quartz (SiO₂) (P3₂21), pair made of As substituting for Si and C substituting for Si (As_{Si}–C_{Si}) / HSE06 (remark: the host may rearrange around As_Si–C_Si(-1)) / metastable E(0/-) - E_VBM: 3.51 eV / metastable E_CBM - E(0/-): 4.27 eV
Sc8CN3 (R-3m) / r2SCAN / volume per atom: 16.3 Å³/atom
A-type La₂O₃, pair made of Y substituting for La and Y substituting for La (Y_{La}–Y_{La}) / r2SCAN / E(+/0) - E_VBM: -0.06 eV / E(0/-) - E_VBM: 4.36 eV
GaTi3N2 (P63/mmc), dilute Al solute / r2SCAN (remark: it replaces Ga; with a chemical potential of -0.75 eV for the replaced atom) / solution energy relative to the elemental solute: -0.62 eV